{"compound": "Mg2SiSe4", "space_group": "I-4", "method": "DD-r2SCANH with spin-orbit coupling", "smallest vertical gap relative to the band gap Eg, both from DD-r2SCANH [eV]": 0.03}
{"compound": "CaAs2O6", "space_group": "P63/mcm", "method": "DD-r2SCANH with spin-orbit coupling", "smallest vertical gap relative to the band gap Eg, both from DD-r2SCANH [eV]": 0.21}
{"compound": "K1 Na5 O6", "space_group": "Amm2, no. 38", "method": "DD-r2SCANH", "smallest vertical gap relative to the band gap Eg, both from DD-r2SCANH [eV]": 0.33}
{"compound": "B2 Be1 O4", "space_group": "I-4, no. 82", "method": "DD-r2SCANH", "smallest vertical gap relative to the band gap Eg, both from DD-r2SCANH [eV]": 0.21}
{"compound": "zinc molybdate", "space_group": "I-4, no. 82", "method": "DD-r2SCANH with spin-orbit coupling", "smallest vertical gap relative to the band gap Eg, both from DD-r2SCANH [eV]": 0.00}
{"compound": "rock-salt TlBr", "space_group": "Fm-3m", "method": "DD-r2SCANH with spin-orbit coupling", "smallest vertical gap relative to the band gap Eg, both from DD-r2SCANH [eV]": 0.00}
{"compound": "Cu2Al2Te3Se", "space_group": "Fmm2", "method": "DD-r2SCANH with spin-orbit coupling", "smallest vertical gap relative to the band gap Eg, both from DD-r2SCANH [eV]": 0.08}
{"compound": "half-Heusler FeTiTe", "method": "DD-r2SCANH with spin-orbit coupling", "smallest vertical gap relative to the band gap Eg, both from DD-r2SCANH [eV]": 0.51}
{"compound": "I3 Li2 Rb1", "space_group": "Pmn2_1, no. 31", "method": "DD-r2SCANH with spin-orbit coupling", "smallest vertical gap relative to the band gap Eg, both from DD-r2SCANH [eV]": 0.00}
{"compound": "CuAu-ordered copper aluminum diselenide", "method": "DD-r2SCANH with spin-orbit coupling", "smallest vertical gap relative to the band gap Eg, both from DD-r2SCANH [eV]": 0.00}
{"compound": "RbTaTeO6", "space_group": "Imma", "method": "DD-r2SCANH with spin-orbit coupling", "smallest vertical gap relative to the band gap Eg, both from DD-r2SCANH [eV]": 0.46}
{"compound": "B3 Ca1 O7 Sc1", "space_group": "P2_1, no. 4", "method": "DD-r2SCANH", "smallest vertical gap relative to the band gap Eg, both from DD-r2SCANH [eV]": 0.10}
{"compound": "Ag4 Cu1 I5", "space_group": "I-4, no. 82", "method": "DD-r2SCANH with spin-orbit coupling", "smallest vertical gap relative to the band gap Eg, both from DD-r2SCANH [eV]": 0.00}
{"compound": "O6 Ra2 Ti1 Zr1", "space_group": "Fm-3m, no. 225", "method": "DD-r2SCANH with spin-orbit coupling", "smallest vertical gap relative to the band gap Eg, both from DD-r2SCANH [eV]": 0.00}
{"compound": "lithium fluoride", "space_group": "P6_3/mmc, no. 194", "method": "DD-r2SCANH", "smallest vertical gap relative to the band gap Eg, both from DD-r2SCANH [eV]": 0.00}
{"compound": "Al2 Mg1 N4 Si1", "space_group": "Pmn2_1, no. 31", "method": "DD-r2SCANH", "smallest vertical gap relative to the band gap Eg, both from DD-r2SCANH [eV]": 0.13}
{"compound": "Th3P4-type zirconium(IV) nitride", "method": "DD-r2SCANH with spin-orbit coupling", "smallest vertical gap relative to the band gap Eg, both from DD-r2SCANH [eV]": 0.00}
{"compound": "LiMgAlF6", "space_group": "P42nm", "method": "DD-r2SCANH", "smallest vertical gap relative to the band gap Eg, both from DD-r2SCANH [eV]": 0.00}
{"compound": "Al1 Ga1 N2", "space_group": "Pmn2_1, no. 31", "method": "DD-r2SCANH with spin-orbit coupling", "smallest vertical gap relative to the band gap Eg, both from DD-r2SCANH [eV]": 0.06}
{"compound": "Al1 As1 Si1", "space_group": "P3m1, no. 156", "method": "DD-r2SCANH with spin-orbit coupling", "smallest vertical gap relative to the band gap Eg, both from DD-r2SCANH [eV]": 0.58}
{"compound": "B4 Ba5 F2 O10", "space_group": "C2/c, no. 15", "method": "DD-r2SCANH with spin-orbit coupling", "smallest vertical gap relative to the band gap Eg, both from DD-r2SCANH [eV]": 0.02}
{"compound": "Cd1 Mg3 Te4", "space_group": "P-4m2, no. 115", "method": "DD-r2SCANH with spin-orbit coupling", "smallest vertical gap relative to the band gap Eg, both from DD-r2SCANH [eV]": 0.00}
{"compound": "Bi2 K3 O12 V3", "space_group": "C2/c, no. 15", "method": "DD-r2SCANH with spin-orbit coupling", "smallest vertical gap relative to the band gap Eg, both from DD-r2SCANH [eV]": 0.00}
{"compound": "Al1 O6 Te1 Y1", "space_group": "P312, no. 149", "method": "DD-r2SCANH with spin-orbit coupling", "smallest vertical gap relative to the band gap Eg, both from DD-r2SCANH [eV]": 0.28}